1. gas-phase dissociation NiF(iPr-amd) → NiF + iPr-amd, iPr-amd: N,N'-diisopropylacetamidinato: ωB97M-V//ωB97X-D3(BJ) (remark: not checked against measurements) BDE(0 K) 3.84 eV
2. gas-phase dissociation PH(NEtMe)2 → PH(NEtMe) + NEtMe: B2GP-PLYP-D3(BJ)//ωB97X-D3(BJ) (remark: not checked against measurements) BDE(0 K) 2.79 eV
3. gas-phase dissociation SbCl2(OtBu) → SbCl2 + OtBu: PBE0-D3(BJ)//ωB97X-D3(BJ) (remark: not checked against measurements) BDE(0 K) 2.97 eV
4. gas-phase dissociation Cr(CO)4(NCMe) → Cr(CO)4 + MeCN, NCMe: acetonitrile: ωB97M-V//ωB97X-D3(BJ) (remark: not checked against measurements) BDE(0 K) 1.30 eV
5. the gas-phase dissociation GeH3(hmds) → GeH2(hmds) + H, hmds: bis(trimethylsilyl)amido: PBE0-D3(BJ)//ωB97X-D3(BJ) (remark: not checked against measurements) BDE(0 K) 3.32 eV
6. gas-phase dissociation La(OEt)3 → La(OEt)2 + OEt: B2GP-PLYP-D3(BJ)//ωB97X-D3(BJ) (remark: not checked against measurements; a structure keeps a stray imaginary mode) BDE(0 K) 4.60 eV
7. gas-phase dissociation Nb(SiMe3)Cl4 → Nb(SiMe3)Cl3 + Cl: B2GP-PLYP-D3(BJ)//ωB97X-D3(BJ) (remark: not checked against measurements) BDE(0 K) 3.46 eV
8. gas-phase dissociation C5Me5H → C10H15 (SMILES [CH2]C1=C(C)C(C)C(C)=C1C) + H, parent molecule: pentamethylcyclopentadiene: CCSD(T)//ωB97X-D3(BJ) (remark: not checked against measurements) BDE(0 K) 3.66 eV
9. the gas-phase dissociation Co(CO)(NO)(N2) → Co(CO)(N2) + NO: CCSD(T)//ωB97X-D3(BJ) (remark: not checked against measurements; some of this molecule's thresholds have a large triples correction) BDE(0 K) 1.60 eV